DFT results

r²SCAN predicts that CCs4I3N (space group Cm, #8) has a net magnetic moment μ of 0.0 μB per atom.

r²SCAN+rVV10 gives AuCoCuSe3 (space group P2/m, #10) a net magnetic moment μ of 0.0 μB per atom.

r²SCAN+U gives Ba4LiMnO12W2 (space group P3m1, #156) (remark: the magnetic order is undecided) a net magnetic moment μ of 0.0 μB per atom.

r²SCAN predicts that Fe3Pt2 (space group P4/mmm) has a net magnetic moment μ of 2.0 μB per atom.

r²SCAN gives Co4Ni4Pd (space group I4/mmm, #139) a net magnetic moment μ of 1.2 μB per atom.

r²SCAN gives Er2RhSi2 (space group C2/m, #12) (remark: 4f moments left out) a net magnetic moment μ of 0.0 μB per atom.

r²SCAN predicts that La2SiO4 (space group P-1) has a net magnetic moment μ of 0.0 μB per atom.

r²SCAN+U predicts that GaTi3O6 (space group Pm) has a net magnetic moment μ of 0.0 μB per atom.

r²SCAN+rVV10 predicts that O5Ru2 (space group C222_1, #20) has a net magnetic moment μ of 0.0 μB per atom.

r²SCAN+U gives CeCuCl6 (space group P2/c) a net magnetic moment μ of 0.0 μB per atom.

r²SCAN predicts that B4ScW (space group Cmmm, #65) has a net magnetic moment μ of 0.0 μB per atom.

r²SCAN predicts that Mg3NP (space group R-3c, #167) has a net magnetic moment μ of 0.0 μB per atom.